DFT results

Crystal  Space group  Method  Electron effective mass [m_e]
PdSe$_{2}$  P2$_{1}$/c, monoclinic  r2SCAN+rVV10  0.44
Cl$_{6}$Ti$_{2}$V  C2/m, monoclinic  r2SCAN+U+rVV10  19.00
CsNaSe$_{3}$V  Cmcm, orthorhombic  r2SCAN+rVV10  1.50
Br$_{6}$Ga$_{2}$InY  R3, rhombohedral  r2SCAN+rVV10  2.00
CaCd$_{2}$P$_{2}$  P$\bar{3}$m1, trigonal  r²SCAN  0.18
N$_{3}$Na$_{3}$Tc  P2$_{1}$/c, monoclinic  r²SCAN  4.70
AgBiS$_{2}$  R$\bar{3}$m, rhombohedral  r2SCAN+rVV10  0.30
Ca(HSeO4)2·H2O  P21/c  r2SCAN+rVV10  0.63
As$_{2}$Rb$_{4}$S$_{5}$  Cm, monoclinic  r2SCAN+rVV10  1.10
Cl$_{9}$Cs$_{3}$InV$_{2}$  C2/m, monoclinic  r2SCAN+U+rVV10  29.00
CdNiSnO4  Imma  r2SCAN+U  0.26
Np$_{3}$O$_{14}$Rb$_{2}$Te$_{2}$  P$\bar{1}$, triclinic  r²SCAN  15.00
MgMn$_{2}$O$_{6}$Sn  R3, rhombohedral  r2SCAN+U  1.50
Ra2MgWO6  Fm-3m  r²SCAN  1.20
AsCl$_{6}$CuRb  C2, monoclinic  r2SCAN+rVV10  10.00
CeRhSe3  Pnma  r²SCAN  0.96
NiO$_{12}$Ra$_{2}$Te$_{3}$  R$\bar{3}$m, rhombohedral  r2SCAN+U  0.39
C32H36AsClNO4Rh  P1  r2SCAN+rVV10  13.00
Ag$_{2}$S$_{3}$Si  P2$_{1}$/c, monoclinic  r²SCAN  0.28
Mg$_{2}$Na$_{3}$O$_{6}$Os  C2/m, monoclinic  r²SCAN  5.70
CoO$_{4}$P  Pna2$_{1}$, orthorhombic  r2SCAN+U  12.00
C$_{14}$H$_{14}$O$_{2}$S$_{2}$  C2/c, monoclinic  r2SCAN+rVV10  21.00
LaSiTe$_{3}$  P2$_{1}$/c, monoclinic  r2SCAN+rVV10  1.10
Gd$_{3}$O$_{12}$Sc$_{5}$  Ia$\bar{3}$d, cubic  r²SCAN  1.10